First-principles data

pyrochlore indium disilicate, As_O (4-fold site), 1/28 substitution by r2SCANh -> total magnetic moment per cell 1 Bohr magnetons, maximum atom-resolved spin moment 0.220 Bohr magnetons
NiAgSO₄F (P1̄), V_O× (site 2 of 4), 32-atom simulation cell by AM05 -> total magnetic moment per cell 0.000 Bohr magnetons, maximum atom-resolved spin moment 1.582 Bohr magnetons
Li2CuAsS4 (I-42m), Ni substituting for Li, 1 in 8 by DFT-PBEsol -> total magnetic moment per cell 1 Bohr magnetons, maximum atom-resolved spin moment 0.539 Bohr magnetons
Ga₃In₅Se₅S₃ (Cm), Cd_In (site 3 of 5), doped with 10% cadmium by DFT (LDA) (remark: doubtful) -> total magnetic moment per cell 0.000 Bohr magnetons, maximum atom-resolved spin moment 0.000 Bohr magnetons
ordered CaSe₀.₈Te₀.₂ (I4/m), Hᵢ×, 30-atom simulation cell by SCAN+rVV10 -> total magnetic moment per cell 1 Bohr magnetons, maximum atom-resolved spin moment 0.226 Bohr magnetons
RuCa₆O₈ (I4/mmm), V_O× (5-fold site), 30-atom simulation cell by DFT-PBEsol -> total magnetic moment per cell 4 Bohr magnetons, maximum atom-resolved spin moment 1.436 Bohr magnetons
Mg2SeTe (R3m), Bi substituting for Se, 1 in 16 by rev-vdW-DF2 -> total magnetic moment per cell 1.005 Bohr magnetons, maximum atom-resolved spin moment 0.294 Bohr magnetons
ordered Hf₀.₂₅Ti₀.₇₅O₂ (Immm), N_O (site 2 of 3), 1/32 substitution by DFT (r2SCAN) -> total magnetic moment per cell 1 Bohr magnetons, maximum atom-resolved spin moment 0.697 Bohr magnetons
L12 Co₃Ti (Pm3̄m), W_Ti, 1/8 substitution by DFT (LDA) (remark: doubtful) -> total magnetic moment per cell 0.003 Bohr magnetons
LiLaC2O6 (C2/c), neutral Li-on-La antisite, 40-atom cell by r2SCAN+rVV10 -> total magnetic moment per cell 2 Bohr magnetons, maximum atom-resolved spin moment 0.193 Bohr magnetons
rhombohedral Al₈Mn₅, Pd_Al (next to 9 Al and 3 Mn), 1/16 substitution by DFT (r2SCAN) (remark: doubtful: the run may have ended in a false, metastable or unconverged electronic or spin state) -> total magnetic moment per cell 29.38 Bohr magnetons
silica (C2/c), Re_Si (site 1 of 2), 1/18 substitution by r2SCAN+rVV10 -> total magnetic moment per cell 1 Bohr magnetons, maximum atom-resolved spin moment 0.517 Bohr magnetons
MoEuO₄Cl (C2/m), V_O× (site 3 of 3), 28-atom simulation cell by DFT-PBEsol -> total magnetic moment per cell 26 Bohr magnetons, maximum atom-resolved spin moment 6.339 Bohr magnetons
SrWO4 (C2/c), Ag substituting for Sr, 1 in 4 by DFT (LDA) -> total magnetic moment per cell 1 Bohr magnetons, maximum atom-resolved spin moment 0.372 Bohr magnetons
Cs2ScCoBr6 (P-3m1), neutral Br vacancy, 30-atom cell by AM05 -> total magnetic moment per cell 5 Bohr magnetons, maximum atom-resolved spin moment 1.909 Bohr magnetons
vacancy-ordered double perovskite Rb2PtCl6 (Fm-3m), Sr substituting for Rb, 1 in 8 by hybrid DFT (HSE06) (remark: doubtful) -> total magnetic moment per cell 0.250 Bohr magnetons, maximum atom-resolved spin moment 0.037 Bohr magnetons
beryllium bromide (Ibam), Se_Br, doped with 12.5% selenium by rev-vdW-DF2 -> total magnetic moment per cell 1 Bohr magnetons, maximum atom-resolved spin moment 0.464 Bohr magnetons
Pb₃SSeTe (P3m1), As_Se (site 2 of 2), 1/6 substitution by vdW-DF (remark: doubtful) -> total magnetic moment per cell 0.000 Bohr magnetons, maximum atom-resolved spin moment 0.000 Bohr magnetons
LaTaO4 (Cmc21), Gd substituting for La, 1 in 4 by DFT-PBEsol -> total magnetic moment per cell 7 Bohr magnetons, maximum atom-resolved spin moment 6.848 Bohr magnetons
brownmillerite-type dicalcium aluminate, Pd_Ca, 1/8 substitution by PBEsol+U -> total magnetic moment per cell 2 Bohr magnetons, maximum atom-resolved spin moment 1.218 Bohr magnetons
SrVZnF6 (P312), neutral F vacancy, 27-atom cell by DFT (r2SCAN) -> total magnetic moment per cell 8 Bohr magnetons, maximum atom-resolved spin moment 2.161 Bohr magnetons
GaCdNO (Pca2₁), Hg_Ga, 1/8 substitution by r2SCAN+rVV10 -> total magnetic moment per cell 1 Bohr magnetons, maximum atom-resolved spin moment 0.462 Bohr magnetons
Sn₃TiS₈ (R3̄m), Snᵢ×, 24-atom simulation cell by DFT (LDA) (remark: doubtful) -> total magnetic moment per cell 0.000 Bohr magnetons, maximum atom-resolved spin moment 0.000 Bohr magnetons
chalcopyrite magnesium germanium phosphide, Mn_Ge, 1/8 substitution by DFT (r2SCAN) -> total magnetic moment per cell 3 Bohr magnetons, maximum atom-resolved spin moment 3.248 Bohr magnetons
IrRb₂F₆ (Fm3̄m), V_Rb×, 36-atom simulation cell by optB88-vdW (remark: doubtful: the smearing may have much effect on the result) -> total magnetic moment per cell 4.878 Bohr magnetons, maximum atom-resolved spin moment 0.777 Bohr magnetons
BiFeO₄ (Cmmm), Oᵢ×, 24-atom simulation cell by DFT (r2SCAN) (remark: doubtful: the cells may be in different spin or electronic states, so their differences needn't come from the stated change) -> total magnetic moment per cell 15.15 Bohr magnetons
tricalcium aluminate (I4/mmm), P_O (next to 1 Al), 1/30 substitution by CAM-B3LYP -> total magnetic moment per cell 1 Bohr magnetons, maximum atom-resolved spin moment 0.450 Bohr magnetons
dugganite-type Mn₃Pb₃P₂TeO₁₄, V_O× (site 1 of 3), 46-atom simulation cell by DFT-PBEsol (remark: not the ground state) -> total magnetic moment per cell 30 Bohr magnetons, maximum atom-resolved spin moment 4.056 Bohr magnetons
TlCsBr₂ (R3̄m), Te_Br, 1/14 substitution by r2SCAN+rVV10 -> total magnetic moment per cell 1 Bohr magnetons, maximum atom-resolved spin moment 0.509 Bohr magnetons
ordered Mg₀.₅Zn₀.₅O (Pmc2₁), P_O (next to 3 Mg and 1 Zn), 1/16 substitution by DFT (LDA) -> total magnetic moment per cell 1 Bohr magnetons, maximum atom-resolved spin moment 0.595 Bohr magnetons
In₂SiO₅ (P1̄), Pb_In (site 4 of 4), 1/8 substitution by DFT-PBEsol (remark: doubtful) -> total magnetic moment per cell 0.333 Bohr magnetons, maximum atom-resolved spin moment 0.061 Bohr magnetons
Hg₂Cd₂Se₃Te (R3m), Sb_Te, 1/4 substitution by DFT (r2SCAN) (remark: doubtful: the moment doesn't fit the electron count, so bands are partly filled on this k-mesh) -> total magnetic moment per cell 0.637 Bohr magnetons, maximum atom-resolved spin moment 0.148 Bohr magnetons